Within r2SCAN+rVV10, a top Al atom (originally bonded to 4 F and 2 O) carrying 3 HCOO (the surface has 3 F fewer) on amorphous AlOF model (on a reconstructed surface, cell area 1.39 nm²) (remark: a state may be metastable; one site of one small amorphous model) is found to have a Bader charge of the Al atom of 2.62 e, a total Bader charge of the ligands of -2.63 e, an outward displacement of the Al atom of -0.02 Å, a length of the Al atom's shortest bond to the surface of 1.82 Å and a number of the Al atom's remaining bonds to the surface of 3.
A top Al atom (originally bonded to 5 F) carrying 2 NMe2 (the surface has 2 F fewer) on amorphous AlF3 model (1.39 nm² surface cell) was studied in r2SCAN+rVV10 (remark: one site of one small amorphous model), where its Bader charge of the Al atom equals 2.57 e, its total Bader charge of the ligands equals -1.50 e, its outward displacement of the Al atom equals -0.62 Å, its length of the Al atom's shortest bond to the surface equals 1.83 Å and its number of the Al atom's remaining bonds to the surface equals 4.
Within r2SCAN+rVV10, a top Al atom (originally bonded to 3 O) carrying 1 Me2amd (the surface has 1 H on its O atoms; Me2amd = N,N'-dimethylacetamidinate) on uncovered amorphous Al2O3 surface (1.11 nm² surface cell) (remark: one patch of a glass that a learned potential made) is found to have a Bader charge of the Al atom of 2.57 e, a total Bader charge of the ligands of -0.82 e, an outward displacement of the Al atom of 0.47 Å, a length of the Al atom's shortest bond to the surface of 1.70 Å and a number of the Al atom's remaining bonds to the surface of 3.